Y3Pd [No. 62] by DFT (r2SCAN) -> G-modulus 19 GPa, Young's modulus 51 GPa